Calculations on the amorphous ZrO2/crystalline Mo3Ti interface with DFT (r2SCAN) (remark: a learned potential made the glass; this method failed its lab check) yield an effective work function of 3.935 eV.
With r²SCAN+rVV10, we obtain for hexagonal K3Bi(0001) covered by trigonal CaMg2Sb2(0001) a work of separation of 0.56 J/m², a shortest distance across of 2.83 Å and an interface dipole of 1.16 eV.
With DFT (r2SCAN), we obtain for the amorphous Al2O3/IrRh interface (remark: a learned potential made the glass) a work function of the parted electrode of 4.858 eV and a unrelaxed work of separation of 1.401 J/m².
With r²SCAN+rVV10, we obtain for cubic TiC(100) covered by monoclinic HfZrO4(001) (remark: this method missed its lab check) a static permittivity of the film along the normal of 19.9.
Calculations on Tl(0001) on WO3(010) (monoclinic tungsten trioxide structure) with r²SCAN+rVV10 (remark: this method failed its lab check) yield a work of separation of 0.61 J/m², a work of adhesion (at most twice the metal's surface energy) of 0.61 J/m² and a contact angle of 72 degrees.
Calculations on 1L-Mo0.75W0.25S2/1L-SiH with r²SCAN+rVV10 with HSE06 band edges (remark: this method failed a lab check: barrier for holes) yield a hole barrier from the lower sheet into the upper of 0.613 eV.
With r²SCAN with HSE06 band edges, we obtain for HfGa3/6H-SiC(000-1) (remark: this method failed its lab check) an electron barrier of 1.33 eV and a hole barrier of 1.58 eV.
With DFT (r2SCAN), we obtain for Se_P at the Au(001)/InP(001) interface (incorporated dose: 1.43x10^14 at/cm2) (remark: the Fermi level reaches a band edge; a lone dopant may differ; an idealized interface; this method failed its lab check on Si and Ge) a shift of the electron barrier (doped less clean) of -0.31 eV.
Calculations on Zr3Au on diamond(001) with DFT (r2SCAN) yield an interface energy of 3.43 J/m².
With r²SCAN with HSE06 band edges, we obtain for Hf3Si2 on c-BN(001) (remark: this method failed its lab check) an electron barrier of 3.29 eV and a hole barrier of 2.49 eV.
With r²SCAN with hybrid band edges, we obtain for amorphous PScO4 on GaN (remark: a learned potential made the glass; this method failed a lab check: barrier for electrons) an electron barrier of 3.432 eV.
With DFT (r2SCAN), we obtain for Cr3Hf on amorphous HfO2 (remark: a learned potential made the glass; this method failed a lab check: effective work function on HfO₂) an effective work function of 3.717 eV.
With DFT (r2SCAN), we obtain for Si(001)/CoSi(001) heterointerface with As atoms occupying Si sites (incorporated dose: 0.67x10^14 at/cm2) (remark: a nearly equal site gives another shift; an idealized interface; this method failed its lab check) a shift of the electron barrier (doped less clean) of -0.08 eV.
Calculations on the zircon-type ZrSiO4(101)–Pb(111) interface with r²SCAN+rVV10 (remark: this method failed a lab check: a work of adhesion's change between two substrates) yield a work of separation of 0.64 J/m², a work of adhesion (at most twice the metal's surface energy) of 0.64 J/m² and a contact angle of 69 degrees.
Calculations on the M′-fergusonite-type YTaO4(−111)–Cd(0001) interface with r²SCAN+rVV10 yield a spacing of 2.54 Å.
With r²SCAN+rVV10, we obtain for the litharge-type SnO(001)–Sr(001) interface (remark: this method failed its lab check) a work of separation of 0.50 J/m², a work of adhesion (at most twice the metal's surface energy) of 0.50 J/m² and a contact angle of 78 degrees.
Calculations on the scheelite-type PbWO4(101)–Ag(111) interface with r²SCAN+rVV10 with HSE06 band edges yield an electron barrier of 1.85 eV.
Calculations on the CdS0.6875Te0.3125–InAs heterointerface on GaSb(110) with HSE06 + spin-orbit coupling yield a hole barrier from the first layer into the second of -0.571 eV, a calculated first layer's gap of 1.258 eV and a calculated second layer's gap of 0.253 eV.
Calculations on tetragonal CuAl2(101)/rhombohedral NaRhO2(10-14) with r²SCAN+rVV10 with HSE06 band edges (remark: this method failed a lab check: a barrier's change between two metals on one substrate) yield an electron barrier of 1.25 eV and a hole barrier of 2.00 eV.
With r²SCAN+rVV10 with HSE06 band edges, we obtain for 1L-MoSi2N4/1L-PtSSe an electron barrier from the lower sheet into the upper of 0.279 eV.
Calculations on tetragonal TiAl(101) covered by rhombohedral Al2O3(0001) with r²SCAN+rVV10 (remark: this method missed its lab check) yield an electronic permittivity of the film along the normal of 3.09.
With r²SCAN with HSE06 band edges, we obtain for the amorphous ZrO2/Ta3Si interface (remark: a learned potential made the glass; doubtful) a hole barrier of 3.874 eV.
Calculations on TaPt2 on GaAs(001) with DFT (r2SCAN) yield an interface energy of 1.19 J/m².
With r²SCAN+rVV10, we obtain for monoclinic La2SiO5(010) covered by tetragonal Ti5Si4(001) (remark: this method failed a lab check: work of separation) a work of separation of 1.49 J/m².